Simulation summary

* C14H16F3NO2 (No. 2): r²SCAN+rVV10 C 2p orbital occupancy per atom 2.7, centre of gravity of the occupied C 2p states with respect to the top of the valence band -4.58 eV, H 1s orbital occupancy per atom 0.7, centre of gravity of the occupied H 1s states with respect to the top of the valence band -5.27 eV, O 2p orbital occupancy per atom 4.7, centre of gravity of the occupied O 2p states with respect to the top of the valence band -2.65 eV